Simulation summary

| crystal | case | functional | remark | energy of the parent bulk crystal relative to the bulk monoclinic (P21/c) phase [meV per cation] |
|---|---|---|---|---|
| unsupported 3-cation-layer HfO2 (011) slab cleaved from the antipolar Pbca phase | Miller indices referred to a 10.0 × 5.2 × 5.0 Å cell, clean surface | PBEsol on r2SCAN+rVV10 geometries | not checked against measurements | 42.3 |